Calculated properties

Q: What does r2SCAN give for Co4NiAl3 [Cmmm, orthorhombic] (remark: doubtful: it includes the strain energy of another functional's geometry)?
A: The energy of mixing from Co5Al3 and Ni5Al3 in the Cmmm structure is 64.00 meV/atom.